Computed values

At the HISS level, V_O near the SiO2/GaN interface on the polar faces of GaN (3.0 Å into the amorphous SiO2 from interface 1, the Ga face, (0001), of GaN against SiO2, total charge 0, reaction: among the atoms of Si-Si + HF, a step that breaks Ga-F, Si-Si and O-H and forms Ga-H, Si-F and Si-F) (remark: one path at one site in one model; a more direct path may be much lower; more than one step, with one saddle converged; not checked against measurements) shows a transition-state energy relative to the isolated neutral site and gas-phase HF of 0.35 eV.